According to binary-encounter-Bethe (BEB) theory on G0W0 levels//ωB97X-D3(BJ), gaseous CoI3 (name: cobalt triiodide) (remark: not checked against measurements) has a k$_{ion}$ (Maxwellian electrons, k$_{BT}$ = 2 eV) of 1e-15 m³/s, a k$_{ion}$ (Maxwellian electrons, k$_{BT}$ = 3 eV) of 7.2e-15 m³/s, a k$_{ion}$ (Maxwellian electrons, k$_{BT}$ = 5 eV) of 4e-14 m³/s and a k$_{ion}$ (Maxwellian electrons, k$_{BT}$ = 10 eV) of 1.7e-13 m³/s.

According to binary-encounter-Bethe (BEB) theory on G0W0 levels//ωB97X-D3(BJ), gaseous ZnCl(StBu) (name: (tert-butanethiolato)chlorozinc) (remark: not checked against measurements) has a k$_{ion}$ (Maxwellian electrons, k$_{BT}$ = 2 eV) of 5.5e-16 m³/s, a k$_{ion}$ (Maxwellian electrons, k$_{BT}$ = 3 eV) of 4.5e-15 m³/s, a k$_{ion}$ (Maxwellian electrons, k$_{BT}$ = 5 eV) of 2.9e-14 m³/s and a k$_{ion}$ (Maxwellian electrons, k$_{BT}$ = 10 eV) of 1.5e-13 m³/s.

According to binary-encounter-Bethe (BEB) theory on G0W0 levels//ωB97X-D3(BJ), gaseous nHexNH2 (name: hexylamine) (remark: not checked against measurements) has a k$_{ion}$ (Maxwellian electrons, k$_{BT}$ = 2 eV) of 3.6e-16 m³/s, a k$_{ion}$ (Maxwellian electrons, k$_{BT}$ = 3 eV) of 3.4e-15 m³/s, a k$_{ion}$ (Maxwellian electrons, k$_{BT}$ = 5 eV) of 2.4e-14 m³/s and a k$_{ion}$ (Maxwellian electrons, k$_{BT}$ = 10 eV) of 1.4e-13 m³/s.

According to binary-encounter-Bethe (BEB) theory on G0W0 levels//ωB97X-D3(BJ), gaseous Hf(OMe)4(PMe3) (name: tetramethoxo(trimethylphosphine)hafnium) (remark: not checked against measurements) has a k$_{ion}$ (Maxwellian electrons, k$_{BT}$ = 2 eV) of 1.1e-15 m³/s, a k$_{ion}$ (Maxwellian electrons, k$_{BT}$ = 3 eV) of 8.2e-15 m³/s, a k$_{ion}$ (Maxwellian electrons, k$_{BT}$ = 5 eV) of 5.2e-14 m³/s and a k$_{ion}$ (Maxwellian electrons, k$_{BT}$ = 10 eV) of 2.7e-13 m³/s.

According to binary-encounter-Bethe (BEB) theory on G0W0 levels//ωB97X-D3(BJ), gaseous AlCl2(OtBu) (name: (tert-butoxo)dichloroaluminium) (remark: not checked against measurements) has a k$_{ion}$ (Maxwellian electrons, k$_{BT}$ = 2 eV) of 3.1e-16 m³/s, a k$_{ion}$ (Maxwellian electrons, k$_{BT}$ = 3 eV) of 3.3e-15 m³/s, a k$_{ion}$ (Maxwellian electrons, k$_{BT}$ = 5 eV) of 2.5e-14 m³/s and a k$_{ion}$ (Maxwellian electrons, k$_{BT}$ = 10 eV) of 1.4e-13 m³/s.

According to binary-encounter-Bethe (BEB) theory on G0W0 levels//ωB97X-D3(BJ), gaseous GaMe2(OSiH3) (name: dimethyl(siloxo)gallium) (remark: not checked against measurements) has a k$_{ion}$ (Maxwellian electrons, k$_{BT}$ = 2 eV) of 2.8e-16 m³/s, a k$_{ion}$ (Maxwellian electrons, k$_{BT}$ = 3 eV) of 2.6e-15 m³/s, a k$_{ion}$ (Maxwellian electrons, k$_{BT}$ = 5 eV) of 1.9e-14 m³/s and a k$_{ion}$ (Maxwellian electrons, k$_{BT}$ = 10 eV) of 1e-13 m³/s.

At the binary-encounter-Bethe (BEB) theory on G0W0 levels//ωB97X-D3(BJ) level, gaseous AlMe(NEtMe) (name: (ethylmethylamido)(methyl)aluminium) (remark: not checked against measurements) shows a k$_{ion}$ (Maxwellian electrons, k$_{BT}$ = 2 eV) of 9.4e-16 m³/s, a k$_{ion}$ (Maxwellian electrons, k$_{BT}$ = 3 eV) of 5.7e-15 m³/s, a k$_{ion}$ (Maxwellian electrons, k$_{BT}$ = 5 eV) of 3e-14 m³/s and a k$_{ion}$ (Maxwellian electrons, k$_{BT}$ = 10 eV) of 1.4e-13 m³/s.

According to binary-encounter-Bethe (BEB) theory on G0W0 levels//ωB97X-D3(BJ), gaseous CuCl(py) (name: chloro(pyridine)copper) (remark: not checked against measurements) has a k$_{ion}$ (Maxwellian electrons, k$_{BT}$ = 2 eV) of 6.2e-16 m³/s, a k$_{ion}$ (Maxwellian electrons, k$_{BT}$ = 3 eV) of 4.3e-15 m³/s, a k$_{ion}$ (Maxwellian electrons, k$_{BT}$ = 5 eV) of 2.5e-14 m³/s and a k$_{ion}$ (Maxwellian electrons, k$_{BT}$ = 10 eV) of 1.3e-13 m³/s.

According to binary-encounter-Bethe (BEB) theory on G0W0 levels//ωB97X-D3(BJ), gaseous SnCl2Br2 (name: dibromodichlorotin) (remark: not checked against measurements) has a k$_{ion}$ (Maxwellian electrons, k$_{BT}$ = 2 eV) of 3.7e-16 m³/s, a k$_{ion}$ (Maxwellian electrons, k$_{BT}$ = 3 eV) of 3.6e-15 m³/s, a k$_{ion}$ (Maxwellian electrons, k$_{BT}$ = 5 eV) of 2.6e-14 m³/s and a k$_{ion}$ (Maxwellian electrons, k$_{BT}$ = 10 eV) of 1.4e-13 m³/s.

At the binary-encounter-Bethe (BEB) theory on G0W0 levels//ωB97X-D3(BJ) level, gaseous PbBr (name: lead monobromide) (remark: not checked against measurements; too low, as an outer core shell is left out) shows a k$_{ion}$ (Maxwellian electrons, k$_{BT}$ = 2 eV) of 1.2e-15 m³/s, a k$_{ion}$ (Maxwellian electrons, k$_{BT}$ = 3 eV) of 6.3e-15 m³/s, a k$_{ion}$ (Maxwellian electrons, k$_{BT}$ = 5 eV) of 2.8e-14 m³/s and a k$_{ion}$ (Maxwellian electrons, k$_{BT}$ = 10 eV) of 1e-13 m³/s.

According to binary-encounter-Bethe (BEB) theory on G0W0 levels//ωB97X-D3(BJ), gaseous YCl3(SMe2) (name: trichloro(dimethyl sulfide)yttrium) (remark: not checked against measurements) has a k$_{ion}$ (Maxwellian electrons, k$_{BT}$ = 2 eV) of 5.5e-16 m³/s, a k$_{ion}$ (Maxwellian electrons, k$_{BT}$ = 3 eV) of 5.1e-15 m³/s, a k$_{ion}$ (Maxwellian electrons, k$_{BT}$ = 5 eV) of 3.5e-14 m³/s and a k$_{ion}$ (Maxwellian electrons, k$_{BT}$ = 10 eV) of 1.8e-13 m³/s.

According to binary-encounter-Bethe (BEB) theory on G0W0 levels//ωB97X-D3(BJ), gaseous LaH2(NH2) (name: amidodihydridolanthanum) (remark: not checked against measurements) has a k$_{ion}$ (Maxwellian electrons, k$_{BT}$ = 2 eV) of 9.6e-16 m³/s, a k$_{ion}$ (Maxwellian electrons, k$_{BT}$ = 3 eV) of 5.6e-15 m³/s, a k$_{ion}$ (Maxwellian electrons, k$_{BT}$ = 5 eV) of 2.7e-14 m³/s and a k$_{ion}$ (Maxwellian electrons, k$_{BT}$ = 10 eV) of 1e-13 m³/s.

At the binary-encounter-Bethe (BEB) theory on G0W0 levels//ωB97X-D3(BJ) level, gaseous ScCl3 (name: scandium trichloride) (remark: not checked against measurements) shows a k$_{ion}$ (Maxwellian electrons, k$_{BT}$ = 2 eV) of 2.4e-16 m³/s, a k$_{ion}$ (Maxwellian electrons, k$_{BT}$ = 3 eV) of 2.4e-15 m³/s, a k$_{ion}$ (Maxwellian electrons, k$_{BT}$ = 5 eV) of 1.8e-14 m³/s and a k$_{ion}$ (Maxwellian electrons, k$_{BT}$ = 10 eV) of 9.7e-14 m³/s.

According to binary-encounter-Bethe (BEB) theory on G0W0 levels//ωB97X-D3(BJ), gaseous CF3CHFCHF2 (name: 1,1,1,2,3,3-hexafluoropropane) (remark: not checked against measurements) has a k$_{ion}$ (Maxwellian electrons, k$_{BT}$ = 2 eV) of 2.6e-17 m³/s, a k$_{ion}$ (Maxwellian electrons, k$_{BT}$ = 3 eV) of 4.5e-16 m³/s, a k$_{ion}$ (Maxwellian electrons, k$_{BT}$ = 5 eV) of 5.4e-15 m³/s and a k$_{ion}$ (Maxwellian electrons, k$_{BT}$ = 10 eV) of 4.6e-14 m³/s.

According to binary-encounter-Bethe (BEB) theory on Hartree-Fock orbitals with an ωB97M-V threshold, gaseous Hf(NiPr2)(OMe)3 (name: (diisopropylamido)trimethoxohafnium) (remark: not checked against measurements) has a k$_{ion}$ (Maxwellian electrons, k$_{BT}$ = 2 eV) of 8.7e-16 m³/s, a k$_{ion}$ (Maxwellian electrons, k$_{BT}$ = 3 eV) of 6.1e-15 m³/s, a k$_{ion}$ (Maxwellian electrons, k$_{BT}$ = 5 eV) of 4e-14 m³/s and a k$_{ion}$ (Maxwellian electrons, k$_{BT}$ = 10 eV) of 2.2e-13 m³/s.

According to binary-encounter-Bethe (BEB) theory on Hartree-Fock orbitals with an ωB97M-V threshold, gaseous MgCp(OtBu) (name: (tert-butoxo)(cyclopentadienyl)magnesium) (remark: not checked against measurements) has a k$_{ion}$ (Maxwellian electrons, k$_{BT}$ = 2 eV) of 9.6e-16 m³/s, a k$_{ion}$ (Maxwellian electrons, k$_{BT}$ = 3 eV) of 6.5e-15 m³/s, a k$_{ion}$ (Maxwellian electrons, k$_{BT}$ = 5 eV) of 3.7e-14 m³/s and a k$_{ion}$ (Maxwellian electrons, k$_{BT}$ = 10 eV) of 1.8e-13 m³/s.

At the binary-encounter-Bethe (BEB) theory on Hartree-Fock orbitals with an ωB97M-V threshold level, gaseous LaCp2H (name: bis(cyclopentadienyl)hydridolanthanum) (remark: not checked against measurements) shows a k$_{ion}$ (Maxwellian electrons, k$_{BT}$ = 2 eV) of 1.7e-15 m³/s, a k$_{ion}$ (Maxwellian electrons, k$_{BT}$ = 3 eV) of 1e-14 m³/s, a k$_{ion}$ (Maxwellian electrons, k$_{BT}$ = 5 eV) of 5.1e-14 m³/s and a k$_{ion}$ (Maxwellian electrons, k$_{BT}$ = 10 eV) of 2.2e-13 m³/s.

At the binary-encounter-Bethe (BEB) theory on G0W0 levels//ωB97X-D3(BJ) level, gaseous RuOBr2 (name: dibromooxoruthenium) (remark: not checked against measurements; a ground state's spin is unsure) shows a k$_{ion}$ (Maxwellian electrons, k$_{BT}$ = 2 eV) of 4.6e-16 m³/s, a k$_{ion}$ (Maxwellian electrons, k$_{BT}$ = 3 eV) of 3.8e-15 m³/s, a k$_{ion}$ (Maxwellian electrons, k$_{BT}$ = 5 eV) of 2.3e-14 m³/s and a k$_{ion}$ (Maxwellian electrons, k$_{BT}$ = 10 eV) of 1.1e-13 m³/s.

At the binary-encounter-Bethe (BEB) theory on G0W0 levels//ωB97X-D3(BJ) level, gaseous ZnMePh (name: methyl(phenyl)zinc) (remark: not checked against measurements) shows a k$_{ion}$ (Maxwellian electrons, k$_{BT}$ = 2 eV) of 7.6e-16 m³/s, a k$_{ion}$ (Maxwellian electrons, k$_{BT}$ = 3 eV) of 5.3e-15 m³/s, a k$_{ion}$ (Maxwellian electrons, k$_{BT}$ = 5 eV) of 3.1e-14 m³/s and a k$_{ion}$ (Maxwellian electrons, k$_{BT}$ = 10 eV) of 1.5e-13 m³/s.

At the binary-encounter-Bethe (BEB) theory on G0W0 levels//ωB97X-D3(BJ) level, gaseous SeHF (name: fluorohydridoselenium) (remark: not checked against measurements) shows a k$_{ion}$ (Maxwellian electrons, k$_{BT}$ = 2 eV) of 1.6e-16 m³/s, a k$_{ion}$ (Maxwellian electrons, k$_{BT}$ = 3 eV) of 1.2e-15 m³/s, a k$_{ion}$ (Maxwellian electrons, k$_{BT}$ = 5 eV) of 7.4e-15 m³/s and a k$_{ion}$ (Maxwellian electrons, k$_{BT}$ = 10 eV) of 3.7e-14 m³/s.

According to binary-encounter-Bethe (BEB) theory on G0W0 levels//ωB97X-D3(BJ), gaseous SnMeBr3 (name: tribromo(methyl)tin) (remark: not checked against measurements) has a k$_{ion}$ (Maxwellian electrons, k$_{BT}$ = 2 eV) of 5.7e-16 m³/s, a k$_{ion}$ (Maxwellian electrons, k$_{BT}$ = 3 eV) of 4.9e-15 m³/s, a k$_{ion}$ (Maxwellian electrons, k$_{BT}$ = 5 eV) of 3.2e-14 m³/s and a k$_{ion}$ (Maxwellian electrons, k$_{BT}$ = 10 eV) of 1.6e-13 m³/s.

At the binary-encounter-Bethe (BEB) theory on G0W0 levels//ωB97X-D3(BJ) level, gaseous PCl2(OEt) (name: dichloro(ethoxy)phosphine) (remark: not checked against measurements) shows a k$_{ion}$ (Maxwellian electrons, k$_{BT}$ = 2 eV) of 3.1e-16 m³/s, a k$_{ion}$ (Maxwellian electrons, k$_{BT}$ = 3 eV) of 2.9e-15 m³/s, a k$_{ion}$ (Maxwellian electrons, k$_{BT}$ = 5 eV) of 2.1e-14 m³/s and a k$_{ion}$ (Maxwellian electrons, k$_{BT}$ = 10 eV) of 1.2e-13 m³/s.

At the binary-encounter-Bethe (BEB) theory on Hartree-Fock orbitals with an ωB97M-V threshold level, gaseous Rh(dmae) (name: (2-dimethylaminoethoxo)rhodium) (remark: not checked against measurements; a ground state's spin is unsure; spin-contaminated) shows a k$_{ion}$ (Maxwellian electrons, k$_{BT}$ = 2 eV) of 1.6e-15 m³/s, a k$_{ion}$ (Maxwellian electrons, k$_{BT}$ = 3 eV) of 7.8e-15 m³/s and a k$_{ion}$ (Maxwellian electrons, k$_{BT}$ = 5 eV) of 3.7e-14 m³/s.

According to binary-encounter-Bethe (BEB) theory on G0W0 levels//ωB97X-D3(BJ), gaseous IrO4 (name: iridium tetroxide) (remark: not checked against measurements) has a k$_{ion}$ (Maxwellian electrons, k$_{BT}$ = 2 eV) of 9.7e-17 m³/s, a k$_{ion}$ (Maxwellian electrons, k$_{BT}$ = 3 eV) of 1.1e-15 m³/s, a k$_{ion}$ (Maxwellian electrons, k$_{BT}$ = 5 eV) of 8.8e-15 m³/s and a k$_{ion}$ (Maxwellian electrons, k$_{BT}$ = 10 eV) of 5.6e-14 m³/s.

According to binary-encounter-Bethe (BEB) theory on G0W0 levels//ωB97X-D3(BJ), gaseous TiCp(NMe2) (name: (cyclopentadienyl)(dimethylamido)titanium) (remark: not checked against measurements) has a k$_{ion}$ (Maxwellian electrons, k$_{BT}$ = 2 eV) of 1.9e-15 m³/s, a k$_{ion}$ (Maxwellian electrons, k$_{BT}$ = 3 eV) of 1e-14 m³/s, a k$_{ion}$ (Maxwellian electrons, k$_{BT}$ = 5 eV) of 4.8e-14 m³/s and a k$_{ion}$ (Maxwellian electrons, k$_{BT}$ = 10 eV) of 2.1e-13 m³/s.

According to binary-encounter-Bethe (BEB) theory on G0W0 levels//ωB97X-D3(BJ), gaseous RhH2Cl (name: chlorodihydridorhodium) (remark: not checked against measurements; a species has a lower, rearranged form) has a k$_{ion}$ (Maxwellian electrons, k$_{BT}$ = 2 eV) of 3.8e-16 m³/s, a k$_{ion}$ (Maxwellian electrons, k$_{BT}$ = 3 eV) of 2.9e-15 m³/s, a k$_{ion}$ (Maxwellian electrons, k$_{BT}$ = 5 eV) of 1.8e-14 m³/s and a k$_{ion}$ (Maxwellian electrons, k$_{BT}$ = 10 eV) of 8.4e-14 m³/s.

At the binary-encounter-Bethe (BEB) theory on G0W0 levels//ωB97X-D3(BJ) level, gaseous MnCp(CO)2(PF3) (name: dicarbonyl(cyclopentadienyl)(trifluorophosphine)manganese) (remark: not checked against measurements) shows a k$_{ion}$ (Maxwellian electrons, k$_{BT}$ = 2 eV) of 7.2e-16 m³/s, a k$_{ion}$ (Maxwellian electrons, k$_{BT}$ = 3 eV) of 4.9e-15 m³/s, a k$_{ion}$ (Maxwellian electrons, k$_{BT}$ = 5 eV) of 3e-14 m³/s and a k$_{ion}$ (Maxwellian electrons, k$_{BT}$ = 10 eV) of 1.6e-13 m³/s.

According to binary-encounter-Bethe (BEB) theory on G0W0 levels//ωB97X-D3(BJ), gaseous SiH3(OiPr) (name: isopropoxysilane) (remark: not checked against measurements) has a k$_{ion}$ (Maxwellian electrons, k$_{BT}$ = 2 eV) of 2e-16 m³/s, a k$_{ion}$ (Maxwellian electrons, k$_{BT}$ = 3 eV) of 2.1e-15 m³/s, a k$_{ion}$ (Maxwellian electrons, k$_{BT}$ = 5 eV) of 1.6e-14 m³/s and a k$_{ion}$ (Maxwellian electrons, k$_{BT}$ = 10 eV) of 9.3e-14 m³/s.

At the binary-encounter-Bethe (BEB) theory on G0W0 levels//ωB97X-D3(BJ) level, gaseous RhF2(OH) (name: difluoro(hydroxo)rhodium) (remark: not checked against measurements) shows a k$_{ion}$ (Maxwellian electrons, k$_{BT}$ = 2 eV) of 1e-16 m³/s, a k$_{ion}$ (Maxwellian electrons, k$_{BT}$ = 3 eV) of 1.1e-15 m³/s, a k$_{ion}$ (Maxwellian electrons, k$_{BT}$ = 5 eV) of 8.7e-15 m³/s and a k$_{ion}$ (Maxwellian electrons, k$_{BT}$ = 10 eV) of 5.3e-14 m³/s.

According to binary-encounter-Bethe (BEB) theory on Hartree-Fock orbitals with an ωB97M-V threshold, gaseous ZrH(NHMe)3 (name: hydridotris(methylamido)zirconium) (remark: not checked against measurements) has a k$_{ion}$ (Maxwellian electrons, k$_{BT}$ = 2 eV) of 8.2e-16 m³/s and a k$_{ion}$ (Maxwellian electrons, k$_{BT}$ = 3 eV) of 5.5e-15 m³/s.

According to binary-encounter-Bethe (BEB) theory on Hartree-Fock orbitals with an ωB97M-V threshold, gaseous Ni(OH)(iPr-amd) (name: (N,N'-diisopropylacetamidinato)(hydroxo)nickel) (remark: not checked against measurements) has a k$_{ion}$ (Maxwellian electrons, k$_{BT}$ = 2 eV) of 6.9e-16 m³/s, a k$_{ion}$ (Maxwellian electrons, k$_{BT}$ = 3 eV) of 4.8e-15 m³/s, a k$_{ion}$ (Maxwellian electrons, k$_{BT}$ = 5 eV) of 3.1e-14 m³/s and a k$_{ion}$ (Maxwellian electrons, k$_{BT}$ = 10 eV) of 1.7e-13 m³/s.

According to binary-encounter-Bethe (BEB) theory on G0W0 levels//ωB97X-D3(BJ), gaseous BF3(NCMe) (name: (acetonitrile)trifluoroboron) (remark: not checked against measurements) has a k$_{ion}$ (Maxwellian electrons, k$_{BT}$ = 2 eV) of 3.7e-17 m³/s, a k$_{ion}$ (Maxwellian electrons, k$_{BT}$ = 3 eV) of 5.9e-16 m³/s, a k$_{ion}$ (Maxwellian electrons, k$_{BT}$ = 5 eV) of 6.5e-15 m³/s and a k$_{ion}$ (Maxwellian electrons, k$_{BT}$ = 10 eV) of 4.9e-14 m³/s.